DFT results

At the r2SCAN meta-GGA level, Sc2Pt2Ge3 (space group Cmcm) shows a computed E$_{gap}$ of 0.00 eV.